{"formula": "gas-phase dissociative ionization e⁻ + SiF3(OtBu) → SiF3 + OtBu⁺ (rearranged) + 2 e⁻", "xc": "B2GP-PLYP-D3(BJ)//ωB97X-D3(BJ)", "remark": "not checked against measurements", "0 K thermochemical threshold energy [eV]": 11.33}
{"formula": "O4 Si1 Zr1", "sg": "I4_1/amd, tetragonal", "case": "Vac_Zr defect, charge -3, spin 1/2, about Cs symmetry, nucleus: Zr with 8 O at 2.10 to 2.31 Å, 4.22 Å from the atom with the most spin", "xc": "HSE06 hybrid DFT", "remark": "this charge is never the stable one; the state is in doubt; the isotropic part is numerically unsure by about 3 MHz; the isotropic part lacks core polarization", "⁹¹Zr Fermi contact term A_iso [MHz]": 0.91}
{"formula": "the aqueous equilibrium [Ga(NH3)4(H2O)2]³⁺ + NH3 ⇌ [Ga(NH3)5(H2O)]³⁺ + H2O", "xc": "r2SCAN-D4/SMD//B3LYP-D4 with 12 explicit outer waters", "remark": "the same calculation in ωB97M-V/SMD missed its lab check; the method's mean absolute error on like measurements is 1.9 log units", "log stability constant (log₁₀ K) at 25 °C": 3.0}
{"formula": "WN", "sg": "Pm-3m", "case": "Ni on W's site", "xc": "r2SCAN meta-GGA", "remark": "not checked against measurements", "dissolution energy of Ni with elemental bulk Ni and W as reference states [eV]": 2.27}
{"formula": "Co6 Ge6 Hf1", "sg": "P6/mmm, hexagonal", "case": "after r2SCAN structural relaxation", "xc": "HSE06 + Boltzmann transport with a constant mean free path", "remark": "not checked against measurements", "transverse orbital magnetoresistance Δρ/ρ at Bλ = 100 T nm (averaged over three axes) [%]": 1.8, "transverse orbital magnetoresistance Δρ/ρ at Bλ = 1000 T nm (averaged over three axes) [%]": 44, "ordinary (orbital) longitudinal magnetoresistance averaged over three axes at a field–mean-free-path product of 100 T nm [%]": 0.61, "ordinary (orbital) longitudinal magnetoresistance averaged over three axes at a field–mean-free-path product of 1000 T nm [%]": 14}
{"formula": "tetragonal SrTiO3", "sg": "I4/mcm", "case": "vacancy of Ti, charge -1, spin 1/2, about C1 symmetry", "xc": "r2SCAN on HSE06 geometries", "remark": "this charge is never the stable one; the state is in doubt; some of the distortion may be the host's own", "spin population summed over all O atoms [electrons]": 1.00, "spin population summed over all Sr atoms [electrons]": 0.00, "spin population summed over all Ti atoms [electrons]": 0.00}
{"formula": "beta-Si3N4", "case": "O_i-O_i pair, charge 0, on the N site with 3 Si at 1.73 to 1.74 Å, atom: N with 1 N at 1.25 Å and 1 Si at 1.72 Å, part of the defect", "xc": "r2SCAN ΔSCF", "remark": "such values missed their lab check", "initial-state term of ΔEB(N 1s) (reference: mean over N sites in the perfect lattice) [eV]": 2.07}
{"formula": "Zr(N(CH3)2)2Cp adsorbed on Si-terminated ZrSi2(021) (axes c < a < b)", "xc": "rev-vdW-DF2", "internal C-C bond length of the adsorbate [Å]": 1.42}
{"formula": "V_O + H near the interface of a-HfO2 on a-In2O3", "case": "1.3 Å deep in a-In2O3, measured from interface 1", "xc": "TASK", "remark": "one site in one model; one charge is only metastable; the glass itself may hold the carrier; the passivant doesn't stay bonded at the defect; its depth differs with its charge; the same calculation in HSE06 missed its lab check", "(+3/+1) charge transition level above the VBM of amorphous In2O3 [eV]": 2.15}
{"formula": "the gas-phase dissociative electron attachment e⁻ + TiH2F → TiH2 + F⁻", "xc": "CCSD(T)//ωB97X-D3(BJ)", "remark": "not checked against measurements", "0 K thermochemical threshold energy [eV]": 3.15}
{"formula": "a-SiO2 with a surface OH coverage of 4.1 per nm²", "case": "reaction O-H* + Ru(EtCp)(dmpd) → O-Ru(EtCp)* + Hdmpd (Ru(EtCp)(dmpd) = (2,4-dimethylpentadienyl)(ethylcyclopentadienyl)ruthenium), 1.45 nm² periodic slab, gas held at 10 Pa", "xc": "transition-state theory on r2SCAN+rVV10", "remark": "this method missed its lab check on sticking probabilities; an approximate top, which may be no true saddle; one patch of a glass that a learned potential made; the product can fall back, so it assumes a further step that takes 1 s; the slab has a lower form", "log10 of the net rate per site in s⁻¹ at 150 °C, ignoring competing reactions": -3.7, "log10 of the net rate per site in s⁻¹ at 250 °C, ignoring competing reactions": -3.0, "log10 of the net rate per site in s⁻¹ at 350 °C, ignoring competing reactions": -1.7, "log10 of the net rate per site in s⁻¹ at 450 °C, ignoring competing reactions": -0.8}
{"formula": "A-La2O3", "case": "H_i-N_O pair, ground-state configuration in each charge state", "xc": "DD-r2SCAN", "remark": "not checked against measurements", "defect relaxation volume for q = 0 [Å^3]": 5.8, "dE_f/dε for biaxial strain in the (001) plane, tension positive, q = 0 [meV/%]": -62, "dE_f/dε (uniaxial stress ∥ [100], tensile ε > 0, q = 0) [meV/%]": -12}
{"formula": "the gas-phase dissociative ionization e⁻ + TiCp(NH2)3 → TiCp(NH2)2⁺ + NH2 + 2 e⁻", "xc": "r2SCAN-D4//ωB97X-D3(BJ)", "remark": "not checked against measurements", "0 K thermochemical threshold energy [eV]": 9.31}
{"formula": "Ge", "case": "H_Ge defect, 1E20 defects/cm3 of charge -3, H shifted off its lattice site (interstitial-like, adjacent vacancy), no phonon scattering by carriers, single-mode RTA, 300 K", "xc": "PBEsol (partly with r2SCAN force constants) + T-matrix and Boltzmann transport", "remark": "the same calculation in r2SCAN missed its lab check on dopants that give free carriers; rough, as its electronic state depends on the k-points; the host's gap nearly or wholly closes in this functional; rough, as an atom is too loosely held to be harmonic; sensitive to a small gap between the defect's levels", "phonon frequency at 50% thermal conductivity accumulation [THz]": 0.89, "phonon mean free path (MFP) at which cumulative κ reaches 50% of the total [nm]": 110}
{"formula": "Al(Me-amd) adsorbed on Al-terminated θ-CuAl2(001) precovered with 8.2 N per nm²", "case": "1.46 nm² cell, Me-amd: N,N'-dimethylacetamidinate", "xc": "rev-vdW-DF2", "remark": "the surface itself rearranges; the search may have missed a lower arrangement of the layer; may include a further rebuilding of the surface", "q_ads (Bader) [e]": 1.60, "Δφ on adsorption [eV]": -1.23, "highest unscaled harmonic adsorbate frequency ω_max [cm-1]": 3063}
{"formula": "gaseous P(NH2)3⁺", "case": "doublet, cation of: triaminophosphine", "xc": "ωB97X-D3(BJ)", "Hirshfeld charge on P [e]": 0.51, "partial charge carried by each NH₂ moiety in the Hirshfeld scheme [e]": 0.17, "integrated spin density on the P atom (Hirshfeld partitioning)": 0.53, "sum of Hirshfeld atomic spin populations within each NH2 ligand": 0.16}
{"formula": "reaction SiH3F(a) → SiH2F(a) + H(a) on δ-Ni2Si(100), Ni termination, b < a < c axis convention", "xc": "harmonic transition-state theory on rev-vdW-DF2", "remark": "this method missed its lab check on barriers; it probably has a faster way to split", "200 °C forward rate constant, log10(k/s⁻¹)": 11.4, "300 °C forward rate constant, log10(k/s⁻¹)": 11.8, "400 °C forward rate constant, log10(k/s⁻¹)": 12.0, "log₁₀(k_−1/s⁻¹), reverse step, per site with θ = 1 for each reacting adsorbate, T = 300 °C": 8.6, "base-10 logarithm of the reactive sticking coefficient at 300 °C": 0.0}
{"formula": "RuCpEt(CO)2 adsorbed on Co(0001), with a full layer of H in fcc hollows", "case": "molecular adsorption, coverage 1.19 nm⁻²", "xc": "r2SCAN+rVV10", "distortion energy of the surface on adsorption [eV]": 0.00, "molecular deformation energy on adsorption [eV]": 0.02, "adsorbate-slab interaction energy, excluding deformation energies [eV]": -0.66, "Ec^nl contribution to E_ads [eV]": -0.56}
{"formula": "CH2CN(a) → CHCN(a) + H(a) on the Si-terminated (111) face of NiSi2", "xc": "RPBE//rev-vdW-DF2", "forward activation barrier from the adsorbed reactant [eV]": 1.35}
{"formula": "zinc-blende SiGe", "sg": "F-43m", "case": "vacancy of Si next to interstitial H, an ordered alloy, charge 0, spin 1/2, about Cs symmetry, nucleus: Ge with 3 Si at 2.39 to 2.40 Å, with the most spin", "xc": "HSE06 hybrid DFT", "remark": "the isotropic part lacks core polarization", "⁷³Ge A-tensor principal component with the smallest absolute value [MHz]": -133, "intermediate-magnitude principal value of the ⁷³Ge hyperfine tensor [MHz]": -133, "largest-magnitude principal value of the ⁷³Ge hyperfine tensor [MHz]": -199}
{"formula": "gas-phase reaction GaEt3 → GaHEt2 + C2H4", "xc": "r2SCAN-D4//PBE0-D3(BJ)", "remark": "the same calculation in ωB97M-V missed its lab check", "ΔH‡ (298 K), one step [kJ mol⁻¹]": 123.3}
{"formula": "dissociative ionization of gas-phase CHFClI by electron impact to give CHClI⁺ + F + 2e⁻", "xc": "B2GP-PLYP-D3(BJ)//ωB97X-D3(BJ)", "remark": "this method's mean absolute error is over its lab check's limit", "0 K thermochemical threshold energy [eV]": 12.38}
{"formula": "single Nb atom on freestanding pristine monolayer 1H-MoTe2", "xc": "rev-vdW-DF2 on r2SCAN+rVV10 geometries", "remark": "the same calculation in r2SCAN+rVV10 missed its lab check", "binding strength at the deepest site, measured from the isolated atom (positive if bound) [eV]": 5.65}
{"formula": "elementary step CH3Cl* → CH3* + Cl* on the Ru/Si-terminated (110) surface of RuSi in the CsCl structure type", "xc": "RPBE//rev-vdW-DF2", "remark": "the reactant is unbound in this method, so this means little", "forward activation barrier from the adsorbed reactant [eV]": 1.27}
{"formula": "Si(100)-(2×1), with one NH2 and one H on each dimer, and every NH2 on the same side of the row", "case": "adsorbed product of the step N-H* + HfCl4 → N-HfCl3* + HCl, coverage 0.85 per nm²", "xc": "r2SCAN on r2SCAN+rVV10 geometries", "remark": "the product may have lower forms", "adsorption-induced vacuum level shift ΔE_vac (relative to the surface without adsorbate) [eV]": 0.84}
{"formula": "solid Mn(C14H23)2 (C14H23 has SMILES CC(C)c1cc(C(C)C)c(C(C)C)[cH-]1)", "case": "molecular crystal, space group P-1, 1 formula unit per primitive cell", "xc": "rev-vdW-DF2", "remark": "this method missed its lab check on differences between like compounds; this functional's sublimation energies depend on the pseudopotentials", "static sublimation energy without vibrational contributions [kJ mol⁻¹]": 150.9, "estimated sublimation enthalpy ΔH_sub at 298 K (static ΔE_sub − 2RT) [kJ mol⁻¹]": 146.0, "ΔE (crystal → unrelaxed gas-phase molecules) [kJ mol⁻¹]": 160.8, "monomer relaxation energy E(optimized) − E(crystal geometry) [kJ mol⁻¹]": -9.9}
{"formula": "reaction RhO(Cp)* → Rh(Cp)* + O* on Rh(111)", "xc": "RPBE//rev-vdW-DF2", "remark": "this method puts whole depositions too far uphill", "reaction energy with each species adsorbed separately [eV]": -0.36}
{"formula": "monoclinic ZrO2", "sg": "P21/c", "case": "interstitial O, charge -1, spin 1/2, about C1 symmetry, nucleus: Zr with 7 O at 2.06 to 2.29 Å, 3.19 Å from the atom with the most spin", "xc": "r2SCAN on HSE06 geometries", "remark": "this charge is never the stable one; the sign means little, as η is near 1", "quadrupole interaction constant eQV_zz/h for zirconium-91 [MHz]": -20.7}
{"formula": "HfO2 (amorphous) between the (0001) faces of two ruthenium electrodes", "case": "O atom (bonded to 2 Hf at 1.99 to 2.12 Å and 1 Ru at 2.30 Å; 1.9 Å into the amorphous HfO2 from the electrode's outer plane) in a stack", "xc": "r2SCAN ΔSCF", "remark": "atoms' shifts narrowly missed their lab check; one small model of the interface; the stack has a lower, rebuilt form; the oxide's binding energies are probably too high", "Fermi-level-referenced O 1s binding energy (calibrated with one measured line) [eV]": 530.38}
{"formula": "the gas-phase dissociative ionization e⁻ + GeMe(NH2) → GeMe⁺ + NH2 + 2 e⁻", "xc": "ωB97M-V//ωB97X-D3(BJ)", "remark": "not checked against measurements", "0 K thermochemical threshold energy [eV]": 10.66}
{"formula": "electron-impact dissociative attachment of SnH3I gas forming SnH3 and I⁻", "xc": "PBE0-D3(BJ)//ωB97X-D3(BJ)", "remark": "not checked against measurements", "0 K thermochemical threshold energy [eV]": -0.19}
{"formula": "CsCl-type NiAl bicrystal with W-for-Al substitution at its Σ5 (310)[001] symmetric tilt boundary", "case": "solute coverage 3.86 atoms/nm²", "xc": "PBEsol + Landauer transport", "remark": "the same calculation in r2SCAN missed its lab check on pure metals' clean boundaries; the solute changed the boundary's structure; may not be converged", "impurity-induced excess boundary resistance (resistance × area) [fΩ m²]": 0.352, "specific resistance [fΩ m²]": 0.908, "electron reflection coefficient R (mean) [%]": 47.7, "G/A (Landauer) [×10¹⁵ S/m²]": 0.5256}